Simulation summary

[r2SCAN] La2CoAlO6 (R-3, #148): net magnetization = 0.00 μ_B/atom
[PBEsol] V3O (C2/m), (201) surface: workfunction = 3.99 eV
[r2SCAN] KNaTa2O6 (Fm-3m, #225): modulus of elasticity in shear = 129 GPa, Young's modulus of elasticity = 322 GPa
[r²SCAN+rVV10] Na2Pb2TeSe2 (R-3m): modulus of elasticity in shear = 19 GPa, Young's modulus of elasticity = 50 GPa
[r2SCAN] M-NdTaO4: mass per unit volume = 8.11 g/cc, E_compound − E_competing phases = -64 meV/atom
[r²SCAN+rVV10] Mg7Br12 (R-3): conduction-band effective mass = 2.58 mₑ
[r2SCAN] HfNbS3 (C2/m, #12): maximum magnetic moment on an individual atom = 1.00 μB, saturation magnetic polarisation Js = 0.00 T, absolute spin polarisation at the Fermi level = 19 %, energetic preference for ferromagnetism over the lowest-lying alternative ordering = -87 meV per magnetic atom
[r2SCAN] TlBiS2 (Fd-3m, #227): net magnetization = 0.00 μ_B/atom
[r2SCAN] Mg4ZrN4 (P-1): modulus of elasticity in shear = 57 GPa, Young's modulus of elasticity = 146 GPa
[r2SCAN] TaMo5N9 (Cm, #8): mass per unit volume = 7.87 g/cc, E_compound − E_competing phases = 9 meV/atom, crystal binding energy relative to isolated atoms = 5.92 eV atom⁻¹, Fermi-level density of states = 0.14 per eV per atom
[r2SCAN] Ta2Nb3C4 (C2/m, #12): ΔEf = -0.67 eV atom⁻¹
[HSE06 without dispersion (on r²SCAN+D4's structures)] TaTe2 (C2/c, #15), scheme: MBD-FI, parts: layers: E_exf (HSE06, no dispersion) = -0.7 meV Å⁻²